DFT results

We ran r2SCAN on the Ag-Au-Zn compound Ag5Au6Zn (C2/m, monoclinic) and found that its number of 4d electrons per silver atom in filled states is 9.9, its EF-referenced center of mass of the occupied Ag 4d partial DOS is -4.80 eV, its number of 5d electrons per gold atom in filled states is 9.8, its EF-referenced center of mass of the occupied Au 5d partial DOS is -4.45 eV, its number of 3d electrons per zinc atom in filled states is 10 and its EF-referenced center of mass of the occupied Zn 3d partial DOS is -7.75 eV. We ran r2SCAN+rVV10 on C14H13BrN2O2S (P-1) and found that its number of 2p electrons per nitrogen atom in filled states is 3.5, its centre of gravity of the occupied N 2p states with respect to the top of the valence band is -5.11 eV, its number of 3p electrons per sulfur atom in filled states is 1.5, its centre of gravity of the occupied S 3p states with respect to the top of the valence band is -7.64 eV, its number of 4p electrons per bromine atom in filled states is 5.0 and its centre of gravity of the occupied Br 4p states with respect to the top of the valence band is -2.65 eV. When the lanthanum gold silicide LaAu2Si2 (I4/mmm, tetragonal) is calculated with r2SCAN, the number of 3p electrons per silicon atom in filled states is 3.0 and the EF-referenced center of mass of the occupied Si 3p partial DOS is -3.86 eV. We ran r2SCAN on the Tb-Pt-In compound Tb2Pt7In16 (Cmmm, orthorhombic) and found that its number of 5d electrons per terbium atom in filled states is 2.2, its EF-referenced center of mass of the occupied Tb 5d partial DOS is -2.55 eV, its number of 5d electrons per platinum atom in filled states is 9.0, its EF-referenced center of mass of the occupied Pt 5d partial DOS is -3.55 eV, its number of 5s electrons per indium atom in filled states is 1.1 and its EF-referenced center of mass of the occupied In 5s partial DOS is -5.97 eV.